Calculated properties

| crystal | symmetry | functional | calculated band gap [eV] |
|---|---|---|---|
| Cs2Na2SnSi11As10P2 | Pm, no. 6 | G0W0 with spin-orbit coupling | 2.31 |
| Bi3Al3Mo2Se13 | P312 | HSE06+D3 | 1.26 |
| LuBiS3 | C2/m | r2SCAN+rVV10 | 2.02 |
| Ba40RuBi16O15 | I4mm, no. 107 | HSE06 | 0.73 |